Computed values

1. KLi3Ta4O12 [Im-3], N substituting for O, 1 in 24: HSE theoretical HOMO-LUMO gap 1.729 eV, total magnetization of the cell 1 Bohr magnetons, highest spin moment of any atom 0.543 Bohr magnetons
2. cinnabar (HgS) [P3$_{2}$21], vanadium substituting for Hg, substituted fraction x = 1/12: HSE theoretical HOMO-LUMO gap 1.503 eV, total magnetization of the cell 3 Bohr magnetons, highest spin moment of any atom 2.594 Bohr magnetons
3. MgTlO$_{6}$I [P312], neutral point defect Tl$_{i}$, supercell of 27 atoms: GGA-PBEsol theoretical HOMO-LUMO gap 0.000 eV
4. Ag2BiO3 [Pnn2]: r²SCAN+D3(BJ)-ATM theoretical HOMO-LUMO gap 1.007 eV
5. Cu2CrSe4, Ga substituting for Cu in a sheet, 1 in 8: GGA-PBEsol theoretical HOMO-LUMO gap 0.000 eV
6. Cd$_{2}$Zn$_{4}$S$_{3}$Se$_{3}$ [Pm], point defect Sb$_{Se}$ (site 2 of 3), substituted fraction x = 1/6: r²SCAN+D3(BJ) theoretical HOMO-LUMO gap 0.000 eV
7. Ca$_{7}$CuPt$_{2}$O$_{12}$ [C2]: DSH theoretical HOMO-LUMO gap 5.408 eV, highest spin moment of any atom 0.858 Bohr magnetons
8. Ga$_{2}$AlBN$_{4}$ [P-42m], neutral point defect V$_{Ga}$, supercell of 32 atoms: LDA (remark: doubtful) theoretical HOMO-LUMO gap 0.206 eV
9. hexagonal MoTe$_{2}$, point defect Hf$_{Mo}$, substituted fraction x = 1/8: TM (remark: doubtful) theoretical HOMO-LUMO gap 0.037 eV
10. Sc5InN6 [Pmmm], neutral N vacancy (site 2 of 4), 24-atom cell: GGA-PBEsol theoretical HOMO-LUMO gap 0.000 eV
11. Sr6Sn2O [P21/c], neutral Sr vacancy (site 3 of 3), 36-atom cell: PBEsol+D3 (remark: doubtful: the moment doesn't fit the electron count, so bands are partly filled on this k-mesh) theoretical HOMO-LUMO gap 0.000 eV
12. Cu$_{2}$As$_{2}$ClF$_{9}$ [P1], near configuration: r²SCANh (remark: not the ground state) theoretical HOMO-LUMO gap 2.975 eV, total magnetization of the cell 4 Bohr magnetons, highest spin moment of any atom 0.823 Bohr magnetons
13. Ge$_{5}$Si$_{11}$ [Cm], neutral point defect V$_{Ge}$ (site 2 of 5), supercell of 32 atoms: HSE theoretical HOMO-LUMO gap 0.000 eV
14. Si$_{6}$Ge$_{5}$Sn [P-4m2], neutral point defect H$_{i}$, supercell of 24 atoms: GGA-PBEsol theoretical HOMO-LUMO gap 0.000 eV
15. Cd$_{5}$Hg$_{3}$Te$_{8}$ [Cm], point defect Ga$_{Hg}$ (site 3 of 3), substituted fraction x = 1/9: LDA theoretical HOMO-LUMO gap 0.000 eV
16. Nb$_{2}$O$_{5}$ [P-1], point defect Ni$_{Nb}$, substituted fraction x = 1/8: HISS theoretical HOMO-LUMO gap 1.494 eV, total magnetization of the cell 3 Bohr magnetons, highest spin moment of any atom 1.419 Bohr magnetons
17. Y3Sc5N8 [P2/m]: LDA theoretical HOMO-LUMO gap 0.037 eV
18. LiNbO$_{2}$ [P6$_{3}$/mmc], point defect Pd$_{Nb}$, substituted fraction x = 1/8: HSE (remark: doubtful: the k-points may have missed a band edge, or a crossing of bands) theoretical HOMO-LUMO gap 0.173 eV
19. SrV$_{4}$O$_{10}$ [P-1]: HSE theoretical HOMO-LUMO gap 2.681 eV, highest spin moment of any atom 0.758 Bohr magnetons
20. Ag2HgSnS2Se2 [Fmm2], As substituting for S, 25% As: HSE theoretical HOMO-LUMO gap 0.000 eV
21. Hg$_{2}$SnGeAs$_{4}$ [I-4], neutral point defect V$_{Ge}$, supercell of 32 atoms: TPSS theoretical HOMO-LUMO gap 0.018 eV
22. Al$_{6}$NP$_{4}$As [Pm], neutral point defect N$_{P}$ (site 1 of 4), supercell of 24 atoms: GGA-PBEsol theoretical HOMO-LUMO gap 0.090 eV
23. double perovskite Ca$_{2}$FeOsO$_{6}$ [P2$_{1}$/c], neutral point defect F$_{i}$, supercell of 40 atoms: r²SCAN+rVV10 (remark: doubtful) theoretical HOMO-LUMO gap 0.140 eV
24. Ga$_{4}$Te$_{2}$SeS, neutral point defect V$_{Ga}$ (site 6 of 8) in a sheet, supercell of 32 atoms: PBEsol+D3 theoretical HOMO-LUMO gap 0.000 eV
25. Hg$_{3}$Zn$_{4}$Te$_{7}$ [Cm], point defect Al$_{Zn}$ (site 1 of 4), substituted fraction x = 1/12: TM theoretical HOMO-LUMO gap 0.000 eV
26. Cd$_{3}$Hg$_{2}$ZnTe$_{6}$ [Pm], neutral point defect Te$_{i}$, supercell of 24 atoms: PBEsol+D3(BJ) (remark: doubtful: the cell, or its vacuum, may be too small for this result) theoretical HOMO-LUMO gap 0.000 eV
27. MnPdO$_{4}$ [P2$_{1}$/c], neutral point defect V$_{Pd}$, supercell of 36 atoms: BEEF-vdW (remark: doubtful: the moment doesn't fit the electron count, so bands are partly filled on this k-mesh) theoretical HOMO-LUMO gap 0.000 eV
28. Si6CGe5 [C222]: TM theoretical HOMO-LUMO gap 0.102 eV
29. SnGe$_{15}$ [Cm]: mBEEF theoretical HOMO-LUMO gap 0.000 eV
30. Rb$_{3}$SbF$_{6}$ [R3], point defect O$_{F}$ (site 1 of 2), substituted fraction x = 1/24: HISS theoretical HOMO-LUMO gap 2.123 eV, total magnetization of the cell 1 Bohr magnetons
31. Cd$_{7}$HgS$_{6}$Te$_{2}$ [P3m1], point defect As$_{S}$ (site 1 of 6), substituted fraction x = 1/18: rev-vdW-DF2 theoretical HOMO-LUMO gap 0.000 eV
32. CaSiN2 [I-42d], neutral Si vacancy, 64-atom cell: DD-r²SCANH theoretical HOMO-LUMO gap 2.461 eV, total magnetization of the cell 4 Bohr magnetons, highest spin moment of any atom 0.618 Bohr magnetons